First-principles data

- tetragonal germanium dioxide, molybdenum dopant on a germanium site (MoGe), spin state with total moment 2 μB for defect charge 0 and 3 μB for defect charge -1: r2SCAN (remark: one charge would lose its carrier to a band) mass-weighted atomic displacement between the relaxed 0 and -1 charge states 0.82 amu^½ Å, largest atom displacement on changing charge state, 0/-1 0.07 Å
- gas-phase formation of Ga(C2H5)2(PH2) and C2H6 from Ga(C2H5)3 and PH3 by protonolysis: ωB97M-V//ωB97X-D3(BJ) κ_Eck at 100 °C for the highest-lying TS 4, κ_Eck at 200 °C for the highest-lying TS 2.2, κ_Eck at 300 °C for the highest-lying TS 1.7, κ_Eck at 400 °C for the highest-lying TS 1.4
- (CH3)3CNH2 on CH2CHCH2/Ir(111) at a precoverage of 2.9 CH2CHCH2/nm², periodic surface cell of 1.03 square nanometres: RPBE//rev-vdW-DF2 (remark: the same calculation in rev-vdW-DF2 missed its lab check on clean surfaces) adsorption energy, with more negative values meaning stronger binding 0.79 eV, ΔE_ads relative to the clean surface (positive = weaker adsorption) 1.21 eV
- α-Al2O3 (R-3c), Ca on Al's site next to interstitial H, charge +2, spin 1, about C1 symmetry, nucleus: O with 4 Al at 1.88 to 2.12 Å and 1 O at 2.14 Å, 7.11 Å from the atom with the most spin: DD-PBE0 on HSE06 geometries ¹⁷O A_iso -31.4 MHz, ¹⁷O anisotropic HFCC A_aniso (A∥ = A_iso + 2A_aniso) -39.3 MHz, electric quadrupole interaction constant eQV_zz/h of O-17 -8.41 MHz, net spin within the atom's Voronoi cell 0.476 electrons
- diamond cubic silicon, substitutional gallium complexed with an interstitial chromium atom (Ga_Si–Cr_i), charge 0, spin 5/2, about C3v symmetry, nucleus: Si with 4 Si at 2.35 to 2.36 Å, 4.55 Å from the atom with the most spin, mean of 3 alike: DD-PBE0 on HSE06 geometries (remark: the isotropic part lacks core polarization) isotropic hyperfine interaction with the ²⁹Si nucleus -3.27 MHz, anisotropic part b of the silicon-29 hyperfine interaction (where A∥ = a + 2b) -0.18 MHz
- a single Mg adatom at a close-packed step of Rh(100): transition-state theory on RPBE with PBEsol's prefactor (remark: the same calculation in r2SCAN+rVV10 missed its lab check on barriers) k_terrace per path for hopping (T = 25 °C) 19000 s⁻¹, k_terrace per path for hopping (T = 100 °C) 930000 s⁻¹, k_terrace per path for hopping (T = 250 °C) 7.8e+07 s⁻¹, k_terrace per path for hopping (T = 400 °C) 9.1e+08 s⁻¹
- MgF2(110) slab, reaction Mg(C2H5)2* → Mg vacancy + Mg(C2H5)2(g) at a top Mg atom (originally bonded to 5 F), in-plane supercell area: 1.58 nm2: RPBE//r2SCAN+rVV10 (remark: not checked against measurements) energy cost of releasing the etch product from the surface into the gas phase 0.69 eV
- a 2-atom W cluster on bare hexagonal La2O3(0001), lowest heaped or upright form: r2SCAN+rVV10 shortest W-W distance in the cluster 2.13 Å, distance to the nearest surface O atom 2.43 Å, overall charge state of the cluster from Bader charge analysis 0.19 e, Hirshfeld net spin population N↑ − N↓ of the cluster 0.7 Bohr magnetons, cluster adhesion energy referenced to the unrelaxed gas-phase cluster in its supported shape (positive means bound) 1.73 eV
- reaction Al(CH3)3* → Al(CH3)2* + CH3* on Al/Sc-terminated Al3Sc(111) precovered with 2.5 (MeCp) per nm², periodic surface cell of 2.03 square nanometres: harmonic transition-state theory on optB88-vdW//rev-vdW-DF2 (remark: the same calculation in rev-vdW-DF2 missed its lab check on clean surfaces' barriers; the surface itself rearranges; the layer rearranges into a higher form than its reference, and a lower one may exist; may include a further rebuilding of the surface; any barrier to entering the layer is left out) decadic logarithm of the reactive sticking coefficient at 300 °C in the absence of blocking by the layer -5.0
- fluorinated monoclinic HfO2(-111), with 18.3 F per nm², surface Hf atom (bonded to 3 O and 4 F, and to F of the adsorbate; 2.2 Å below the adsorbate-free surface's top heavy atom) beside intact adsorbed CHF3, coverage 0.76 per nm²: HSE06 ΔSCF on r2SCAN+rVV10 geometries (remark: its lab check passed, but had no case like this; the surface is metastable, as it has a lower form; less sure for a transition metal in a compound) XPS chemical shift of Hf 4f7/2 from the substrate component 1.16 eV
- the reactant complex of the gas-phase ligand exchange Ir(CH2CHCHCH2)Cp + AlCl3 → Ir(CH2CHCHCH2)Cl + AlCpCl2, singlet: r2SCAN-D4//ωB97X-D3(BJ) (remark: not checked against measurements) enthalpy minus the summed enthalpies of the isolated reactants, all at 298 K -125.4 kJ mol⁻¹
- gaseous MoCl5(NCO), name: pentachloro(isocyanato)molybdenum: binary-encounter-Bethe (BEB) theory on G0W0 levels//ωB97X-D3(BJ) (remark: not checked against measurements) electron-impact TICS at 12 eV 0.516 Å², electron-impact TICS at 15 eV 3.72 Å², electron-impact TICS at 20 eV 10.0 Å², electron-impact TICS at 30 eV 18.5 Å², electron-impact TICS at 50 eV 25.3 Å², electron-impact TICS at 70 eV 26.6 Å²
- amorphous In-Ga-Zn oxide (In:Ga:Zn = 3:2:1), Ga atom (bonded to 4 O at 1.83 to 1.89 Å), defect-free, quenched sample 6: r2SCAN with semicore states (remark: such values missed their lab check; a learned potential made the glass) C_Q (e²qQ/h) of ⁷¹Ga -19.5 MHz
- ruthenium monosilicide (RuSi) (Pm-3m), vacancy-mediated migration of cadmium, Ru sublattice, paired with V_Ru, rich limits at the elemental references or the onset of spontaneous vacancy formation, other compounds not considered: PBEsol on r2SCAN geometries (remark: the same calculation in r2SCAN missed its lab check; may not be converged with the cell's size; diffusion in real samples may be far faster) activation energy of diffusion with equilibrium vacancies, Ru-rich 4.85 eV, activation energy of diffusion with equilibrium vacancies, Si-rich 3.93 eV
- a 3-atom Co cluster on bare α-MoO3(010), lowest flat-lying form: r2SCAN+rVV10 shortest Co-Co distance in the cluster 2.35 Å, distance to the nearest surface O atom 1.83 Å, overall charge state of the cluster from Bader charge analysis 2.47 e, Hirshfeld net spin population N↑ − N↓ of the cluster 5.8 Bohr magnetons, cluster adhesion energy referenced to the unrelaxed gas-phase cluster in its supported shape (positive means bound) 7.43 eV
- a-Al2O3/β-Ga2O3(-201), Ga atom (bonded to 4 O at 1.82 to 1.89 Å; 3.3 Å from the defect's centre; 0.5 Å into the amorphous Al2O3 from the interface) at an O vacancy with added 2 H (charge +4; 2.5 Å into the β-Ga2O3 from the interface) in a stack: PBEsol ΔSCF on HSE06 geometries (remark: atoms' shifts narrowly missed their lab check; one small model of the interface; the glass has partly ordered; includes a wider rearrangement of the stack; atoms move off their sites; the passivant doesn't stay bonded at the defect) Ga 2p CLS vs. the same atom with the defect absent 1.40 eV, initial-state contribution to the Ga 2p core-level shift relative to the same atom without the defect 1.39 eV, final-state (screening) contribution to the Ga 2p binding energy shift relative to the same atom in the defect-free structure 0.01 eV